alpha-Al₂O₃, O self-interstitial, charge +2, spin 1, about C1 symmetry, nucleus: Al with 6 O at 1.77 to 1.94 Å, 1.87 Å from the atom with the most spin / HSE06 (remark: a lower, rearranged state exists; the ground state is unsure; the isotropic part lacks core polarization) / isotropic ²⁷Al HFCC -11.0 MHz / axial part b of the aluminum-27 hyperfine interaction (A∥ = A_iso + 2b) 1.52 MHz